- SrHF (P-62m): r2SCAN, at 300 K with vibrations vibrationally corrected r²SCAN volume at 300 K 14.60 Å^3/atom
- As₂BeCa₂ (Ibam), temperature: 300: Boltzmann equation in PET-MAD, on a structure that the potential relaxed and DFT didn't directionally averaged lattice contribution to the thermal conductivity at 300 K (MLFF + BTE) 4.02 W/(m·K), maximum directional lattice thermal conductivity κ_lat at T = 300 K (BTE with MLIP force constants) 4.33 W/(m·K), lattice thermal conductivity along the least conductive direction at 300 K (BTE, machine-learned potential) 3.40 W/(m·K), κL,max/κL,min at 300 K (MLIP, BTE) 1.27, Tr(κL)/3 of the isotope-pure crystal at 300 K from the phonon Boltzmann equation with an ML interatomic potential 4.07 W/(m·K), average phonon linewidth-to-frequency ratio at 300 K from the Boltzmann transport equation with a machine-learned interatomic potential 1.1 %
- D023 Al₃Hf: phonons alone in r2SCAN, at 300 K electron mean free path λ at 300 K (r2SCAN) 17.0 nm
- Cl₁₁Ge₄Li₃ (C2), gap: HSE06, wavelength: 589, thickness: 500: r2SCAN+D4 with independent particles and HSE06's gap, at 589 nm refractive index n at 589 nm (below the direct band gap) 2.11, Δn at 589 nm (for hν < direct Eg) 0.370
- HfN₂Zr (P6₃/mmc): GGA-PBEsol square-wire resistivity ρ (w = 8 nm, T = 300 K) 30.9 μΩ cm
- GaNaTe₂ (I4/mcm): r2SCAN+rVV10 ρ_calc 5.10 g/cm³, ΔE vs. competing phases -3 meV/atom, cohesion energy 3.00 eV per atom
- GaPt₃ (I4/mcm): r2SCAN, from the optical spectrum plasma frequency of the Drude term 4.05 eV
- BaN₆ (C2/m): r²SCAN ion-clamped dielectric constant 2.72, frequency of the lowest-lying optic mode at the zone centre 92 cm^-1, maximum phonon frequency ω_max at Γ (with NAC) 2259 cm^-1
- Th3InN (Pm-3m): GGA-PBEsol bulk resistivity at room temperature 23.6 μΩ cm
- spinel In₂MgSe₄: r2SCAN+rVV10 theoretical VBM–CBM gap 1.51 eV
- Mg3Ga2As4 (C2): r2SCAN+rVV10 V/N 23.3 Å^3/atom
- Ba₂Bi₂LiNa (P6̄m2): r2SCAN+rVV10 heat of formation -0.97 eV per atom
- MoSb₂Zr₆ (P6̄2m): GGA-PBEsol heat of formation -0.49 eV per atom
- C₄O₄Sr (P4/m): HSE06, on the structure from r2SCAN, of the electrons alone, at long wavelengths birefringence Δn calculated with HSE06 0.361, n (HSE06) 1.715
- Be₂F₆LiNa (C2/c), gap: G0W0, wavelength: 157, thickness: 500: r2SCAN with independent particles and G0W0's gap, at long wavelengths independent-particle refractive index in the long-wavelength limit 1.32, zero-frequency birefringence at the independent-particle level 0.003
- SO2 (Aea2): r²SCAN ε_elec from r2SCAN 2.48